DFT results

* CaLa3Pt2 [Pmc2_1], neutral Ca on the Pt site (Ca_Pt) (next to 2 Ca and 5 La), 24-atom host supercell, chemical potentials taken from the elemental phases: DFT (PBEsol) formation energy 4.05 eV
* ScZrN2 [R-3m], As substituting for N, 1 in 14: DFT (PBEsol) substitution energy 4.56 eV